Task: estimate the r2SCAN meta-GGA result for LaMg2H7 (space group P41212) (T = 300 K).
Answer: median mean free path Λ of thermal energy carriers 51 nm, median vg of heat-carrying phonons 3.2 km/s and median relaxation time of heat-carrying phonons 15 ps

Q: What does r2SCAN meta-GGA give for the cadmium 3d core state in chalcopyrite CdSiAs2 (space group I-42d) (reference: cadmium, in space group 194)?
A: The binding energy below the valence band edge is 404.61 eV, the core-level binding energy shift is -0.59 eV, the initial-state BE shift is -1.17 eV and the relaxation contribution to the binding energy shift is 0.58 eV.

Task: estimate the r²SCAN and r²SCAN+rVV10 result for ZrS2 (space group P63mc).
Answer: refractive index n⊥ for polarisation normal to c 3.070 and refractive index for light polarized along the c axis 2.178
When ZrS2 (P-3m1) is measured, the refractive index is 3.14 (in the basal plane) and the refractive index is 1.74 (along c).

Q: What does r2SCAN meta-GGA give for LaCuAl3 (space group I4mm)?
A: The rms thermal displacement of La atoms parallel to c at 298 K is 0.081 Å, the r.m.s. amplitude of thermal vibration of La transverse to the c-axis at T = 298 K is 0.070 Å, the rms thermal displacement of Cu atoms parallel to c at 298 K is 0.085 Å, the r.m.s. amplitude of thermal vibration of Cu transverse to the c-axis at T = 298 K is 0.088 Å, the rms thermal displacement of Al atoms parallel to c at 298 K is 0.086 Å and the r.m.s. amplitude of thermal vibration of Al transverse to the c-axis at T = 298 K is 0.087 Å.

Task: estimate the r2SCAN meta-GGA result for SrAl4O7 (space group C2/c).
Answer: temperature coefficient of the band gap at room temperature -1.07 meV/K, band gap ZPR -750 meV, ΔEg at room temperature relative to the static-lattice gap -930 meV, ΔEg (0 K → 300 K) -180 meV and Tr(ε∞)/3 2.70

Task: estimate the r²SCAN+U+rVV10 result for CsTi2Cl7 (space group P2/c).
Answer: √⟨u²⟩ per Cartesian component for Cs at 0 K 0.051 Å, √⟨u²⟩ per Cartesian component for Ti at 0 K 0.048 Å and √⟨u²⟩ per Cartesian component for Cl at 0 K 0.061 Å

Q: What does r2SCAN meta-GGA give for MgZnTi2O6 (space group R3) (remark: signs depend on the cell's orientation)?
A: The Pockels coefficient r33 is -1.38 pm/V, the Pockels coefficient r11 is -1.36 pm/V, the Pockels coefficient r41 is -0.53 pm/V, the Pockels coefficient r13 is 0.24 pm/V, the Pockels coefficient r22 is 0.19 pm/V and the Pockels coefficient r51 is -0.07 pm/V.

Task: estimate the r²SCAN+U and HSE06 result for AgFe(SeO3)2 (space group Pna21).
Answer: ε(0) 10.5

Task: estimate the r²SCAN with spin–orbit coupling result for p-type conduction in PuBr3-type NdBr3.
Answer: thermoelectric power at 600 K and a carrier density of 1e+18 cm⁻³ 612 uV/K, thermoelectric power at 600 K and a carrier density of 1e+19 cm⁻³ 415 uV/K, thermoelectric power at 600 K and a carrier density of 1e+20 cm⁻³ 226 uV/K and thermoelectric power at 600 K and a carrier density of 1e+21 cm⁻³ 84 uV/K

Q: What does HSE06 with spin–orbit coupling give for electrons in the conduction band of Ca4P6N12S (space group I-43m)?
A: The maximum power factor per unit relaxation time (PF/τ) at room temperature is 5.9 ×10¹⁰ W/(m K² s), the maximum power factor per unit relaxation time (PF/τ) at 600 K is 14 ×10¹⁰ W/(m K² s) and the maximum power factor per unit relaxation time (PF/τ) at 900 K is 23 ×10¹⁰ W/(m K² s).

Task: estimate the r²SCAN+U result for Sr3Mn2NbO9 (space group P-3m1) (remark: has imaginary modes).
Answer: most imaginary phonon frequency -271 cm⁻¹ and highest phonon frequency ω_max 860 cm⁻¹

Task: estimate the r2SCAN meta-GGA result for BeCdSn2P4 (space group I-4) (at 600 K).
Answer: frequency at 50% cumulative lattice thermal conductivity for 100 nm grains 58 cm⁻¹ and frequency at 90% cumulative lattice thermal conductivity for 100 nm grains 114 cm⁻¹

Task: estimate the r2SCAN meta-GGA result for CaVTeO6 (space group P-31c) (remark: without LO-TO splitting).
Answer: highest Γ-point phonon frequency 735 cm⁻¹

Task: estimate the HSE06 with spin–orbit coupling result for electrons in the conduction band of HgZnSe2 (space group Pna21).
Answer: thermoelectric power at 900 K and a carrier density of 1e+18 cm⁻³ -330 uV/K and thermoelectric power at 900 K and a carrier density of 1e+19 cm⁻³ -156 uV/K

Task: estimate the r2SCAN meta-GGA result for CaFe2P2 (space group I4/mmm) (remark: In frozen waves, with the same functional and other k-points, the mode nearest to the one at 183 cm⁻¹ lies at 165, so that frequency is doubtful).
Answer: frequency-pressure slope of the highest phonon mode 6.7 cm-1/GPa, Grüneisen constant of the highest-frequency vibration 0.93, min. Grüneisen γ (modes ≥ 50 cm-1) 0.37 and K0 51 GPa

Task: estimate the r²SCAN+rVV10 result for MgInSb (space group Pnma).
Answer: √⟨u²⟩ per Cartesian component for Mg at 298 K 0.143 Å, √⟨u²⟩ per Cartesian component for In at 298 K 0.173 Å and √⟨u²⟩ per Cartesian component for Sb at 298 K 0.127 Å